Computed values

gaseous Sn(O)Me (name: methyloxotin) was studied in binary-encounter-Bethe (BEB) theory on Hartree-Fock orbitals with an ωB97M-V threshold (remark: not checked against measurements; its ionization threshold is unsure), where its ⟨σ_ion v⟩ for Maxwellian electrons at kT_e = 2 eV equals 3.8e-16 m³/s, its ⟨σ_ion v⟩ for Maxwellian electrons at kT_e = 3 eV equals 2.5e-15 m³/s, its ⟨σ_ion v⟩ for Maxwellian electrons at kT_e = 5 eV equals 1.4e-14 m³/s and its ⟨σ_ion v⟩ for Maxwellian electrons at kT_e = 10 eV equals 6.3e-14 m³/s.
gaseous i-C4H10 (name: isobutane) was studied in binary-encounter-Bethe (BEB) theory on Hartree-Fock orbitals with an ωB97M-V threshold (remark: not checked against measurements), where its ⟨σ_ion v⟩ for Maxwellian electrons at kT_e = 2 eV equals 1.2e-16 m³/s, its ⟨σ_ion v⟩ for Maxwellian electrons at kT_e = 3 eV equals 1.4e-15 m³/s, its ⟨σ_ion v⟩ for Maxwellian electrons at kT_e = 5 eV equals 1.1e-14 m³/s and its ⟨σ_ion v⟩ for Maxwellian electrons at kT_e = 10 eV equals 6.9e-14 m³/s.